clean (0001) surface of ruthenium, triethylaluminium adsorbed on a full inhibitor layer of butanethiol (bound by BuSH → C4H9S* + ½ H2; 5.7 per nm²), less one molecule per cell,, 1.57 nm² periodic slab model by r2SCAN+rVV10 -> shortest distance from the molecule's Al to an inhibitor's H 2.32 Å, height of the precursor's Al above the undisturbed layer's top heavy atom 1.9 Å, net Bader charge of the adsorbed molecule 0.01 e
H-capped silicon (100)-(2×1) surface, one H on each atom of the dimers, reaction MoO2Cl2 → MoOCl2* + O*, surface cell area 1.18 nm², p = 10 Pa by transition-state theory on rev-vdW-DF2//r2SCAN+rVV10 (remark: this method missed its lab check on sticking probabilities; a lower, reacted state exists; a spin crossing wasn't calculated; a structure isn't fully relaxed; the path was followed in a higher electronic state; with estimated vibrations) -> log10 of the rate constant of the reaction from the adsorbed state in s⁻¹ (250 °C) 2.1
bare Cu(111), reaction HfCpCl3 → Hf(C5H5)Cl2* + Cl* (HfCpCl3 = trichloro(cyclopentadienyl)hafnium) at a full inhibitor layer of acetic acid (bound by AcOH → C2H3O2* + ½ H2; 6.7 per nm²), less one molecule per cell,, 1.48 nm² cell by optB88-vdW//r2SCAN+rVV10 (remark: not checked against measurements; the inhibitors move aside, over an unknown barrier; the top may be a constrained point on the way into the layer) -> transition-state energy (relative to the separated reactants) -0.83 eV, shift of the transition-state energy by the inhibitor (inhibited less uninhibited surface, each at its best site) -0.19 eV
O-terminated TiN(111) with 1 ML O on the sites of the next N layer and H on 1/3 of the O atoms, reaction O-H* + Hf(MeCp)2Me(OMe) → O-Hf(MeCp)2Me* + MeOH (Hf(MeCp)2Me(OMe) = methoxo(methyl)bis(methylcyclopentadienyl)hafnium), 1.62 nm² periodic slab model by optB88-vdW//r2SCAN+rVV10 (remark: r2SCAN+rVV10 missed its lab check on barriers; the saddle may be that of another motion) -> activation barrier (from the adsorbed state) 1.85 eV, transition-state energy (relative to the separated reactants) 0.45 eV
amorphous RuO2 film on Ru(0001) bearing 3.8 OH/nm² (model of the native oxide on Ru), reaction O-H* + Hf(NMe2)4 → O-Hf(NMe2)3* + HNMe2 (Hf(NMe2)4 = tetrakis(dimethylamido)hafnium) at a full inhibitor layer of acetylacetone (enol) (bound by Hacac + OH* → C5H7O2* + H2O; 2.5 per nm²), surface cell area 1.57 nm², p = 10 Pa by transition-state theory on optB88-vdW//r2SCAN+rVV10 (remark: not checked against measurements; an upper limit; its electronic state is in doubt; one patch of a glass that a learned potential made; with estimated vibrations) -> Arrhenius activation energy of the reaction from the adsorbed state (250 °C) 0.45 eV, log10 of the rate constant of the reaction from the adsorbed state in s⁻¹ (250 °C) 8.8, log10 of the reverse rate constant in s⁻¹ (250 °C) 12.6, log10 of the reaction probability per collision (250 °C) 0.0
Mo(110) + (2×1)-O(3-fold hollow) at θ = 1/2, reaction [C6H6N]* + HfCl4 → Cl* + [C6H6N]HfCl3* at a full inhibitor layer of aniline (bound by aniline → C6H6N* + ½ H2; 3.9 per nm²), 1.82 nm² periodic slab model by optB88-vdW//r2SCAN+rVV10 (remark: not checked against measurements; the top may be a constrained point on the way into the layer) -> transition-state energy (relative to the separated reactants) 0.69 eV
model of the native oxide film on cobalt, wurtzite CoO(0001) with bridging OH at a surface density of 5.7 nm⁻², (1,3-cyclohexadiene)(p-cymene)ruthenium adsorbed, 1.40 nm² periodic slab model by optB88-vdW//r2SCAN+rVV10 (remark: not checked against measurements; this method nearly closes the oxide's gap) -> molecular adsorption energy (negative if bound) -1.31 eV
bare Ir(111), reaction [C5H14NSi]* + MoO2Cl2 → Cl* + [C5H14NSi]MoO2Cl* at a full inhibitor layer of (dimethylamino)trimethylsilane (bound by SiMe3(NMe2) → SiC5H14N* + ½ H2; 1.9 per nm²), 1.59 nm² cell, gas at 10 Pa by transition-state theory on rev-vdW-DF2//r2SCAN+rVV10 (remark: not checked against measurements; an unconfirmed saddle; the product can fall back, so it assumes a further step that takes 1 s; with estimated vibrations) -> log10 of the net rate per site in s⁻¹, ignoring competing reactions (250 °C) -15.1, log10 of the net rate per site in s⁻¹, ignoring competing reactions (400 °C) -14.7, log10 of the net rate per site in s⁻¹, ignoring competing reactions (550 °C) -14.5
alpha-cristobalite SiO2(101) with 4.9 surface Si-H sites/nm², methoxo(methyl)bis(methylcyclopentadienyl)hafnium adsorbed, 1.63 nm² periodic slab model by transition-state theory on rev-vdW-DF2//r2SCAN+rVV10 (remark: not checked against measurements) -> log10 of the rate constant of molecular desorption in s⁻¹ (150 °C) 12.8
clean (110) surface of tungsten, reaction Mo(PhEt)2 → C16H19Mo* + H* (by C-H scission; Mo(PhEt)2 = bis(ethylbenzene)molybdenum) at a full inhibitor layer of aniline (bound by aniline → C6H6N* + ½ H2; 2.7 per nm²), less one molecule per cell,, surface cell area 1.48 nm², p = 10 Pa by transition-state theory on rev-vdW-DF2//r2SCAN+rVV10 (remark: not checked against measurements; a structure isn't fully relaxed; assumes that the H is carried off; crowded by its periodic images; with estimated vibrations) -> log10 of the net rate per site in s⁻¹, ignoring competing reactions (150 °C) 4.2, log10 of the net rate per site in s⁻¹, ignoring competing reactions (250 °C) 4.1, log10 of the net rate per site in s⁻¹, ignoring competing reactions (350 °C) 3.6
amorphous TiO2 with 4.1 OH per nm², carrying the product of O-H* + MoCp2H2 → O-MoH(C5H5)2* + H2, reaction MoH(C5H5)2* + H2 → MoH2(C5H5)* + CpH, 1.46 nm² cell, gas at 10 Pa by transition-state theory on HSE06-D3(BJ)//r2SCAN+rVV10 (remark: not checked against measurements; a lower path may exist; one patch of a glass that a learned potential made; the adsorbed and transition states count from slightly different forms of the surface; the reference surface relaxed to a lower form; the surface rearranged as it relaxed; with estimated vibrations) -> log10 of the rate constant of the reaction from the adsorbed state in s⁻¹ (250 °C) -5.7
OH-terminated a-MoO3 (4.1 OH/nm²) as a model for molybdenum native oxide, reaction O-[C4H12NSi]* + MoCl5 → O-MoCl4* + [C4H12NSi]Cl at a full inhibitor layer of bis(dimethylamino)dimethylsilane (bound by SiMe2(NMe2)2 + H* → SiC4H12N* + C2H7N; 2.0 per nm²), less one molecule per cell,, 1.46 nm² periodic slab model by rev-vdW-DF2//r2SCAN+rVV10 (remark: not checked against measurements; an unconfirmed saddle; one patch of a glass that a learned potential made) -> transition-state energy (relative to the separated reactants) 0.36 eV, activation barrier (from the adsorbed state) 1.60 eV
amorphous MoO3 surface (4.1 OH nm⁻²) representing the native oxide on Mo relative to the amorphous SiO2 surface (4.1 OH nm⁻²), initial uptake of dicarbonyl(methylcyclopentadienyl)(nitrosyl)molybdenum with no inhibitor, p_precursor = 10 Pa by transition-state theory on r2SCAN+rVV10 (no better than guessing on published processes) (remark: this method missed its lab check on sticking probabilities; first steps on ideal surfaces, not a film's selectivity; one patch of a glass that a learned potential made; the slab has a lower form; this approach missed its lab check on selectivity; uptake on oxidised Mo is rough) -> log10 of the uptake rate on oxidised Mo over that on SiO2 (150 °C) 10.9, log10 of the uptake rate on oxidised Mo over that on SiO2 (250 °C) 8.6, log10 of the uptake rate on oxidised Mo over that on SiO2 (350 °C) 7.0
amorphous HfO2 film surface with an areal OH density of 6.7/nm², (cyclopentadienyl)tris(dimethylamido)hafnium adsorbed on a full inhibitor layer of octylphosphonic acid (bound by OctPO3H2 + OH* → PC8H17O3* + H* + H2O; 5.0 per nm²), less one molecule per cell,, surface cell area 1.19 nm², p = 10 Pa by transition-state theory on rev-vdW-DF2//r2SCAN+rVV10 (remark: not checked against measurements; one patch of a glass that a learned potential made; the reference layer relaxed to a lower form; with estimated vibrations) -> log10 of the equilibrium fractional coverage by the intact molecule, ignoring reactions (250 °C) -9.1
GaN(0001) fully covered by OH and H2O in a 3:1 ratio, one per top Ga site, reaction MoCl5 → MoCl5* (in which the surface's O-H bond parts), surface cell area 1.05 nm², p = 10 Pa by transition-state theory on r2SCAN+rVV10 (remark: this method missed its lab check on sticking probabilities; a lower, reacted state exists; from a constrained structure, not a true saddle; includes a surface proton's move; the polar slab has an unscreened field; the product can fall back, so it assumes a further step that takes 1 s; the slab has a lower form; with estimated vibrations) -> log10 of the net rate per site in s⁻¹, ignoring competing reactions (150 °C) -5.0, log10 of the net rate per site in s⁻¹, ignoring competing reactions (250 °C) -4.1, log10 of the net rate per site in s⁻¹, ignoring competing reactions (350 °C) -4.0, log10 of the net rate per site in s⁻¹, ignoring competing reactions (450 °C) -5.5
amorphous WO3 with 4.1 OH per nm² (a model of tungsten's native oxide), carrying the product of O-H* + Ru(acac)3 → O-Ru(acac)2* + Hacac, H2 adsorbed, 1.46 nm² periodic slab model by transition-state theory on optB88-vdW//r2SCAN+rVV10 (remark: not checked against measurements; one patch of a glass that a learned potential made; the precursor's own reaction is doubtful) -> log10 of the rate constant of molecular desorption in s⁻¹ (150 °C) 12.9, log10 of the rate constant of molecular desorption in s⁻¹ (250 °C) 13.0, log10 of the rate constant of molecular desorption in s⁻¹ (350 °C) 13.0, log10 of the rate constant of molecular desorption in s⁻¹ (450 °C) 13.0